Calculated properties

Task: estimate the HSE06 result for an O vacancy in monoclinic hafnia (charge +1, spin 1/2, on the O site with 3 Hf at a mean 2.08 Å, about C1 symmetry, nucleus: O with 4 Hf at 2.11 to 2.29 Å, 6.03 Å from the atom with the most spin).
Answer: isotropic ¹⁷O hyperfine constant A_iso -13.7 MHz, axial component of the ¹⁷O hyperfine tensor, (A∥ − A_iso)/2 -1.48 MHz, eQV_zz/h at the ¹⁷O nucleus -1.07 MHz, asymmetry parameter of the electric-field-gradient (EFG) tensor 0.51, atomic spin population (Voronoi partitioning) 0.010 electrons and site-projected net spin of s character (PAW sphere) 0.002 electrons

Task: estimate the DD-PBE0 on HSE06 geometries result for Cu incorporated on the Ti sublattice in rutile (titania) (charge +2, spin 5/2, about C1 symmetry, nucleus: O with 2 Ti at 1.90 Å and 1 Cu at 1.95 Å, 1.95 Å from the atom with the most spin) (remark: a lower, rearranged state exists).
Answer: isotropic ¹⁷O hyperfine constant A_iso -9.81 MHz, axial component of the ¹⁷O hyperfine tensor, (A∥ − A_iso)/2 -4.58 MHz, eQV_zz/h at the ¹⁷O nucleus -3.68 MHz and atomic spin population (Voronoi partitioning) 0.144 electrons